Compound  System  Theory  Remark  Mixing energy relative to isostructural GeSb<sub>2</sub>SeTe<sub>3</sub> and GeSb<sub>2</sub>STe<sub>3</sub> sheets [meV/atom]
Ge<sub>3</sub>Sb<sub>6</sub>SeS<sub>2</sub>Te<sub>9</sub>  nanosheet  PET-OMat-S (machine-learned potential)  doubtful: the cell and its end members may not have kept one structure  1.847